{"compound": "aqueous Si(CH3)2(CH2OC(O)(C(CH3)(=CH2)))-OCH2CH3", "system": "prior to attack on the bond marked by the dash", "method": "ωB97M-V/SMD//B3LYP-D4", "WBI of the Si–O bond to the leaving group": 0.74, "q_IAO(central Si) [e]": 1.57, "IAO atomic charge on the departing O atom [e]": -0.75, "HOMO energy [eV]": -9.720, "LUMO energy (may be a diffuse state) [eV]": 0.772}
{"compound": "third intermediate in the aqueous cleavage of the Si-O bond of Si(OH)F2-OSiH3 (a cluster model of SiO2) by HF2⁻", "system": "4 further explicit waters, etchant at 1 mol/L, associative path; at this point: adduct", "method": "ωB97M-V/SMD//B3LYP-D4", "WBI of the Si–O bond to the leaving group": 0.39, "q_IAO(central Si) [e]": 1.97, "IAO atomic charge on the departing O atom [e]": -0.85}
{"compound": "first transition state in the aqueous cleavage of the Si-O bond of Si(OH)3-OSiH3 (a cluster model of SiO2) by HF with acetic acid", "system": "3 further explicit waters, etchant at 1 mol/L, its parts already together, associative path; at this point: Si-F forms", "method": "ωB97M-V/SMD//B3LYP-D4", "WBI of the Si–O bond to the leaving group": 0.66, "q_IAO(central Si) [e]": 1.91, "IAO atomic charge on the departing O atom [e]": -1.03, "Wiberg bond order of the Si–F bond being formed": 0.20}
{"compound": "the intermediate in the aqueous cleavage of the Si-O bond of Si(CH3)(OH)2-OSiH3 (a cluster model of a low-k organosilicate) by water (helped by H3PO4)", "system": "3 further explicit waters, etchant at 1 mol/L, associative path; at this point: adduct", "method": "ωB97M-V/SMD//B3LYP-D4", "WBI of the Si–O bond to the leaving group": 0.57, "q_IAO(central Si) [e]": 1.78, "IAO atomic charge on the departing O atom [e]": -1.00}
{"compound": "the third transition state in the aqueous cleavage of the Si-O bond of Si(OH)2F-OSiH3 (a cluster model of SiO2) by acetic acid", "system": "3 further explicit waters, etchant at 1 mol/L, associative path; at this point: Si-O breaks", "method": "ωB97M-V/SMD//B3LYP-D4", "WBI of the Si–O bond to the leaving group": 0.21, "q_IAO(central Si) [e]": 1.95, "IAO atomic charge on the departing O atom [e]": -0.86}
{"compound": "transition state 2 of the SiF₃-OSiF₃ + HF₂⁻ reaction in aqueous solution (Si–O scission, cluster model of SiO₂)", "system": "3 further explicit waters, etchant at 1 mol/L, associative path; at this point: Si-F forms and 4 H transfers", "method": "ωB97M-V/SMD//B3LYP-D4", "WBI of the Si–O bond to the leaving group": 0.54, "q_IAO(central Si) [e]": 1.98, "IAO atomic charge on the departing O atom [e]": -1.03, "Wiberg bond order of the Si–F bond being formed": 0.17}
{"compound": "second transition state in the aqueous cleavage of the Si-O bond of Si(OSi(OH)3)(OH)2-OSi(OH)3 (a cluster model of SiO2) by water", "system": "3 further explicit waters, in pure water, associative path; at this point: H transfer", "method": "ωB97M-V/SMD//B3LYP-D4", "WBI of the Si–O bond to the leaving group": 0.40, "q_IAO(central Si) [e]": 1.88, "IAO atomic charge on the departing O atom [e]": -0.92}
{"compound": "second transition state in the aqueous cleavage of the Si-O bond of Si(NH2)2(OH)-OSiH3 (a cluster model of silicon oxynitride) by HF", "system": "3 further explicit waters, etchant at 1 mol/L, associative path; at this point: 2 H transfers", "method": "ωB97M-V/SMD//B3LYP-D4", "WBI of the Si–O bond to the leaving group": 0.65, "q_IAO(central Si) [e]": 1.81, "IAO atomic charge on the departing O atom [e]": -1.03}
{"compound": "first transition state in the aqueous cleavage of the Si-O bond of Si(OSi(OH)3)F2-OSi(OH)3 (a cluster model of SiO2) by H3PO4", "system": "3 further explicit waters, etchant at 1 mol/L, associative path; at this point: Si-O forms", "method": "ωB97M-V/SMD//B3LYP-D4", "WBI of the Si–O bond to the leaving group": 0.73, "q_IAO(central Si) [e]": 2.03, "IAO atomic charge on the departing O atom [e]": -1.02, "Wiberg bond order of the Si–O bond being formed": 0.21}
{"compound": "first intermediate in the aqueous cleavage of the Si-O bond of SiF3-OB(OH)2 (a cluster model of borosilicate glass) by F⁻", "system": "3 further explicit waters, etchant at 1 mol/L, associative path; at this point: adduct", "method": "ωB97M-V/SMD//B3LYP-D4", "WBI of the Si–O bond to the leaving group": 0.67, "q_IAO(central Si) [e]": 2.06, "IAO atomic charge on the departing O atom [e]": -0.89}
{"compound": "fourth transition state in the aqueous cleavage of the Si-O bond of SiF3-OB(OH)2 (a cluster model of borosilicate glass) by HF", "system": "3 further explicit waters, etchant at 1 mol/L, associative path; at this point: Si-O breaks", "method": "ωB97M-V/SMD//B3LYP-D4", "WBI of the Si–O bond to the leaving group": 0.03, "q_IAO(central Si) [e]": 2.07, "IAO atomic charge on the departing O atom [e]": -0.74}
{"compound": "aqueous Si(OSiH3)3-OH", "system": "before any attack on the bond shown by the dash", "method": "ωB97M-V/SMD//B3LYP-D4", "WBI of the Si–O bond to the leaving group": 0.76, "q_IAO(central Si) [e]": 1.96, "IAO atomic charge on the departing O atom [e]": -0.91, "HOMO energy [eV]": -11.045, "LUMO energy (may be a diffuse state) [eV]": 0.694}
{"compound": "first intermediate in the aqueous cleavage of the Si-O bond of Si(OH)3-OCH3 (a cluster model of deposited SiO2) by HF2⁻", "system": "3 further explicit waters, etchant at 1 mol/L, associative path; at this point: adduct", "method": "ωB97M-V/SMD//B3LYP-D4", "WBI of the Si–O bond to the leaving group": 0.49, "q_IAO(central Si) [e]": 1.90, "IAO atomic charge on the departing O atom [e]": -0.68, "new-bond Si–F Wiberg index": 0.47}
{"compound": "intermediate in the aqueous cleavage of the Si-O bond of Si(OSiH3)2(CH3)-OSiH3 (a cluster model of a low-k organosilicate) by water (helped by NH4⁺)", "system": "3 further explicit waters, etchant at 1 mol/L, associative path; at this point: adduct", "method": "ωB97M-V/SMD//B3LYP-D4", "WBI of the Si–O bond to the leaving group": 0.43, "q_IAO(central Si) [e]": 1.76, "IAO atomic charge on the departing O atom [e]": -0.96}
{"compound": "second transition state in the aqueous cleavage of the Si-O bond of Si(OH)2F-OH by HF2⁻", "system": "3 further explicit waters, etchant at 1 mol/L, associative path; at this point: 2 H transfers", "method": "ωB97M-V/SMD//B3LYP-D4", "WBI of the Si–O bond to the leaving group": 0.58, "q_IAO(central Si) [e]": 1.97, "IAO atomic charge on the departing O atom [e]": -0.78}
{"compound": "the second intermediate in the aqueous cleavage of the Si-O bond of Si(OH)3-OB(OH)3⁻ (a cluster model of borosilicate glass) by water", "system": "3 further explicit waters, in pure water, associative path; at this point: adduct", "method": "ωB97M-V/SMD//B3LYP-D4", "WBI of the Si–O bond to the leaving group": 0.39, "q_IAO(central Si) [e]": 1.87, "IAO atomic charge on the departing O atom [e]": -0.74}
{"compound": "third transition state of the Si-O bond rupture mechanism in the wet etching of SiO₂ by aqueous HF₂⁻ (cluster model Si(OH)F₂-OSiH₃)", "system": "3 further explicit waters, etchant at 1 mol/L, associative path; at this point: H transfer", "method": "ωB97M-V/SMD//B3LYP-D4", "WBI of the Si–O bond to the leaving group": 0.43, "q_IAO(central Si) [e]": 1.96, "IAO atomic charge on the departing O atom [e]": -0.92}
{"compound": "the first transition state in the aqueous cleavage of the Si-O bond of Si(OH)2-O in the ring Si(OH)2O(Si(OH)2O) (a cluster model of strained SiO2) by OH⁻", "system": "3 further explicit waters, etchant at 1 mol/L, associative path; at this point: Si-O forms and 2 H transfers", "method": "ωB97M-V/SMD//B3LYP-D4", "WBI of the Si–O bond to the leaving group": 0.52, "q_IAO(central Si) [e]": 1.85, "IAO atomic charge on the departing O atom [e]": -1.08, "Wiberg bond order of the Si–O bond being formed": 0.37}
{"compound": "second intermediate in the aqueous cleavage of the Si-O bond of SiF2-O in the ring SiF2O(SiH2O)4 (a cluster model of SiO2) by acid hydrolysis with H3O⁺", "system": "3 further explicit waters, etchant at 1 mol/L, associative path; at this point: adduct", "method": "ωB97M-V/SMD//B3LYP-D4", "WBI of the Si–O bond to the leaving group": 0.43, "q_IAO(central Si) [e]": 2.00, "IAO atomic charge on the departing O atom [e]": -0.86}
{"compound": "the third transition state in the aqueous cleavage of the Si-O bond of Si(OH)F2-OSiH3 (a cluster model of SiO2) by H2SO4", "system": "3 further explicit waters, etchant at 1 mol/L, its parts already together, associative path; at this point: Si-O breaks", "method": "ωB97M-V/SMD//B3LYP-D4", "WBI of the Si–O bond to the leaving group": 0.20, "q_IAO(central Si) [e]": 2.02, "IAO atomic charge on the departing O atom [e]": -0.86}
{"compound": "first intermediate in the aqueous cleavage of the Si-O bond of Si(OH)2F-OSiH3 (a cluster model of SiO2) by acid hydrolysis with H3O⁺", "system": "6 further explicit waters, etchant at 1 mol/L, associative path; at this point: adduct", "method": "ωB97M-V/SMD//B3LYP-D4", "WBI of the Si–O bond to the leaving group": 0.69, "q_IAO(central Si) [e]": 1.93, "IAO atomic charge on the departing O atom [e]": -1.02}
{"compound": "first transition state (TS1) of Si–O bond cleavage by H2O, assisted by H₃PO₄, in the Si(OSiH₃)(OH)F-OSiH₃ cluster model of SiO₂ in water", "system": "3 further explicit waters, etchant at 1 mol/L, associative path; at this point: Si-O forms", "method": "ωB97M-V/SMD//B3LYP-D4", "WBI of the Si–O bond to the leaving group": 0.69, "q_IAO(central Si) [e]": 1.97, "IAO atomic charge on the departing O atom [e]": -1.00, "Wiberg bond order of the Si–O bond being formed": 0.19}
{"compound": "second intermediate in the aqueous cleavage of the Si-O bond of Si(OH)3-OSn(OH)3 (a cluster model of a silicate of Sn) by F⁻", "system": "3 further explicit waters, etchant at 1 mol/L, associative path; at this point: adduct", "method": "ωB97M-V/SMD//B3LYP-D4", "WBI of the Si–O bond to the leaving group": 0.46, "q_IAO(central Si) [e]": 1.91, "IAO atomic charge on the departing O atom [e]": -0.86, "new-bond Si–F Wiberg index": 0.49}
{"compound": "first transition state in the aqueous cleavage of the Si-O bond of Si(OSiH3)2F-OSiH3 (a cluster model of SiO2) by acid hydrolysis with H3O⁺", "system": "3 further explicit waters, etchant at 1 mol/L, associative path; at this point: Si-O forms", "method": "ωB97M-V/SMD//B3LYP-D4", "WBI of the Si–O bond to the leaving group": 0.74, "q_IAO(central Si) [e]": 1.94, "IAO atomic charge on the departing O atom [e]": -1.01, "Wiberg bond order of the Si–O bond being formed": 0.21}
{"compound": "the intermediate in the aqueous cleavage of the Si-O bond of Si(OH)3-OSi(OH)3 (a cluster model of SiO2) by OH⁻", "system": "1 further explicit water, etchant at 1 mol/L, associative path; at this point: adduct", "method": "ωB97M-V/SMD//B3LYP-D4", "WBI of the Si–O bond to the leaving group": 0.54, "q_IAO(central Si) [e]": 1.87, "IAO atomic charge on the departing O atom [e]": -1.05}
{"compound": "TS1 (aqueous Si–O cleavage by OH⁻, Si(OH)₂F-OSiH₃ cluster model of SiO₂)", "system": "3 further explicit waters, etchant at 1 mol/L, associative path; at this point: Si-O forms and 2 H transfers", "method": "ωB97M-V/SMD//B3LYP-D4", "WBI of the Si–O bond to the leaving group": 0.68, "q_IAO(central Si) [e]": 1.92, "IAO atomic charge on the departing O atom [e]": -1.03, "Wiberg bond order of the Si–O bond being formed": 0.29}
{"compound": "the intermediate in the aqueous cleavage of the Si-O bond of Si(CH3)3-OSiH3 (a cluster model of a low-k organosilicate) by HO2⁻ (keeping its O-O bond)", "system": "3 further explicit waters, etchant at 1 mol/L, associative path; at this point: adduct", "method": "ωB97M-V/SMD//B3LYP-D4", "WBI of the Si–O bond to the leaving group": 0.44, "q_IAO(central Si) [e]": 1.50, "IAO atomic charge on the departing O atom [e]": -1.02}
{"compound": "first transition state in the aqueous cleavage of the Si-O bond of Si(OH)-O at a corner of the cube Si8O12, whose other corners bear H (a cluster model of SiO2) by HF with H3O⁺", "system": "3 further explicit waters, etchant at 1 mol/L, its parts already together, associative path; at this point: Si-F forms and H transfer", "method": "ωB97M-V/SMD//B3LYP-D4", "WBI of the Si–O bond to the leaving group": 0.65, "q_IAO(central Si) [e]": 1.94, "IAO atomic charge on the departing O atom [e]": -1.02, "Wiberg bond order of the Si–F bond being formed": 0.20}
{"compound": "first transition state in the aqueous cleavage of the Si-O bond of Si(CH3)3-OSi(OH)3 (a cluster model of a silylated oxide or low-k film) by HF", "system": "3 further explicit waters, etchant at 1 mol/L, associative path; at this point: Si-F forms and 2 H transfers", "method": "ωB97M-V/SMD//B3LYP-D4", "WBI of the Si–O bond to the leaving group": 0.48, "q_IAO(central Si) [e]": 1.53, "IAO atomic charge on the departing O atom [e]": -1.02, "Wiberg bond order of the Si–F bond being formed": 0.27}
{"compound": "first transition state for Si–O bond cleavage in SiF₃-OSi(OH)₃ (SiO₂ cluster model) by H₃PO₄ in water", "system": "3 further explicit waters, etchant at 1 mol/L, associative path; at this point: Si-O forms and H transfer", "method": "ωB97M-V/SMD//B3LYP-D4", "WBI of the Si–O bond to the leaving group": 0.75, "q_IAO(central Si) [e]": 2.08, "IAO atomic charge on the departing O atom [e]": -1.02, "Wiberg bond order of the Si–O bond being formed": 0.23}
{"compound": "second transition state in the aqueous cleavage of the Si-O bond of Si(C2H5)(OH)2-OSiH3 (a cluster model of a low-k film or a silane's monolayer) by water", "system": "3 further explicit waters, in pure water, associative path; at this point: Si-O breaks and H transfer", "method": "ωB97M-V/SMD//B3LYP-D4", "WBI of the Si–O bond to the leaving group": 0.39, "q_IAO(central Si) [e]": 1.76, "IAO atomic charge on the departing O atom [e]": -0.93}
{"compound": "second transition state for Si–O bond cleavage in Si(OH)₃-OSiH₃ (SiO₂ cluster model) by NH₃ in aqueous solution", "system": "3 further explicit waters, etchant at 1 mol/L, associative path; at this point: Si-O breaks", "method": "ωB97M-V/SMD//B3LYP-D4", "WBI of the Si–O bond to the leaving group": 0.13, "q_IAO(central Si) [e]": 1.90, "IAO atomic charge on the departing O atom [e]": -1.06}